1. short-circuited Pt(111)/wurtzite AlN(0001)/Pt(111) capacitor, 8 cation planes thick, fcc Pt strained to fit the film, abrupt single-domain model, with 1 N removed and 1 O added for each outermost cation at its top interface, polarized toward the top interface: RPBE on r2SCAN+rVV10 geometries (remark: the same calculation in HSE06 missed its lab check; an electrode reconstructed) electron barrier height for polarization directed away from the interface 2.95 eV, electron SBH at the interface on the head side of the polarization vector 0.55 eV, p-type Schottky barrier with polarisation pointing away from the interface 1.30 eV, hole barrier height for polarization directed toward the interface 3.70 eV
2. a shorted capacitor of wurtzite Zn0.67Mg0.33O (0001) between Ti-ended TiC(111) electrodes, 8 cation planes thick, ordered alloy with zigzag chains of the rarer cation, rock-salt TiC strained to fit the film, single domain: HSE06 band edges on the r2SCAN+rVV10 line-up (remark: this method missed its lab check; the electrode is strained by up to 6.1%; an interface reacted; carriers spilled into the film in r2SCAN+rVV10, so barriers and fields reflect a pinned band edge, not the interface) electron barrier height for polarization directed away from the interface -0.59 eV, electron SBH at the interface on the head side of the polarization vector 0.66 eV, p-type Schottky barrier with polarisation pointing away from the interface 4.02 eV, hole barrier height for polarization directed toward the interface 2.76 eV
3. MFM capacitor at V = 0 (film: Pca21 ZrO₂ (001), both electrodes: Mo (110)), 8 cation planes thick, bcc Mo strained to fit the film, abrupt single-domain model, polarization counted from cubic fluorite, with 1 O removed for each outermost cation at its top interface, polarized toward the top interface: TASK on r2SCAN+rVV10 geometries (remark: the same calculation in HSE06 missed its lab check) electron barrier height for polarization directed away from the interface 1.55 eV, electron SBH at the interface on the head side of the polarization vector 0.53 eV, p-type Schottky barrier with polarisation pointing away from the interface 3.57 eV, hole barrier height for polarization directed toward the interface 4.60 eV
4. metal-ferroelectric-metal stack of (111)-oriented Pca2_1 Hf₀.₅Zr₀.₅O₂ and Pt(111) electrodes at zero bias, 6 cation planes thick, ordered alloy, fcc Pt strained to fit the film, abrupt single-domain model, polarization counted from cubic fluorite, with Ta in place of all the outermost cations and 1/2 O added for each outermost cation at its top interface, polarized away from the top interface: HSE06 band edges on the r2SCAN+rVV10 line-up (remark: this method missed its lab check; an electrode reconstructed) electron barrier height for polarization directed away from the interface 2.19 eV, electron SBH at the interface on the head side of the polarization vector 2.77 eV, p-type Schottky barrier with polarisation pointing away from the interface 3.53 eV, hole barrier height for polarization directed toward the interface 2.94 eV